Calculated properties

formula & space group & system & functional & remark & result \\
\hline
Zn$_{3}$NbTi$_{2}$ & P4/mmm & Ta-on-Ti substitution, 1 in every 8 substituted & LDA & doubtful: it includes the strain energy of another functional's geometry & ΔE$_{sub}$ 0.4 eV \\
BeCdGe2P4 & I-4 & Hg substituting for Cd, 1 in 5 & r2SCAN & - & ΔE$_{sub}$ 0.6 eV \\
RuCo2Ni & P-6m2 & Fe substituting for Ru, 1 in 9 & r2SCAN & - & ΔE$_{sub}$ -0.6 eV \\
IrTa & I4$_{1}$/amd & - & r2SCAN+rVV10 & - & formation energy per atom -0.6 eV per atom \\
In$_{2}$Ag$_{6}$Au$_{3}$ & C2/m & - & r2SCAN & - & cell parameter a 9.091 Å; cell parameter along the b axis 4.250 Å; unit-cell edge length c 10.74 Å; calculated density 12.27 g/cm3; mean nearest-neighbor separation 2.885 Å; conventional unit-cell parameter β 106.7 degrees \\
Sn$_{5}$InY$_{8}$ & I$\bar{4}$ & - & LDA & - & D(E) averaged from about 0.4 eV below to about 0.4 eV above E$_{F}$ 0.618 states/eV per atom \\
(100)-oriented Pt$_{3}$Si surface & Pnma & 5.5 Å thick film & PBEsol & - & D(E) averaged from about 0.2 eV below to about 0.2 eV above E$_{F}$ 0.672 states/eV per atom \\
NbZr$_{2}$HfN$_{4}$ & P2/m & O-on-N substitution (next to 2 Hf, 1 Nb and 3 Zr), 1 in every 16 substituted & r2SCAN & - & ΔE$_{sub}$ -1.3 eV \\
HfAg$_{3}$F$_{7}$ & Cm & - & SevenNet-l3i5 (machine-learned potential) & - & formation energy per atom -2.3 eV per atom \\
(110)-oriented PtCo$_{4}$ surface & I4/m & 8.0 Å thick film & HSE06 & - & D(E) averaged from about 0.2 eV below to about 0.2 eV above E$_{F}$ 0.261 states/eV per atom; electron spin polarization in an energy window around E$_{F}$ -10.97 %; maximum site-projected spin moment 2.433 μB \\
TiZr$_{5}$N$_{6}$ & P$\bar{3}$m1 & - & LDA & - & D(E) averaged from about 0.4 eV below to about 0.4 eV above E$_{F}$ 0.345 states/eV per atom \\
SnAg$_{4}$Se$_{5}$ & I4/m & neutral vacant Ag site, 40-atom supercell & PBEsol & - & D(E) averaged from about 0.4 eV below to about 0.4 eV above E$_{F}$ 0.483 states/eV per atom \\
Cd$_{2}$Sr$_{3}$P$_{4}$ & C2/m & - & PET-OMat-S+D3(BJ) (machine-learned potential) & - & lowest zone-centre optic mode frequency (negative when imaginary) 81.88 cm⁻¹ \\
AgRhTi$_{4}$ & - & (110)-cut slab, ≈8 Å thick, Rh → Ir substitution at the outermost Rh sites & HSE06 & - & D(E) averaged from about 0.2 eV below to about 0.2 eV above E$_{F}$ 0.551 states/eV per atom; electron spin polarization in an energy window around E$_{F}$ -4.97 %; maximum site-projected spin moment 1.336 μB \\
SrGa2S4 & I422 & - & PBEsol & - & bulk modulus 39 GPa \\
AuMgSb & I$\bar{4}$m2 & Sn-on-Sb substitution, -2% equibiaxial strain parallel to (001), Sn doping level 25% & r2SCAN+D3(BJ) & - & D(E) averaged from about 0.4 eV below to about 0.4 eV above E$_{F}$ 0.178 states/eV per atom \\